According to vdW-DF2, Ru(acac)3 on an unpassivated Mo(110) surface (not dissociated, surface concentration 0.65E14 cm-2) (remark: partly dissociated, with a bond stretched by over 18%; at best metastable, as a reacted form is lower in r2SCAN+rVV10) has a shortest bond from adsorbate Ru to surface Mo of 2.71 Å.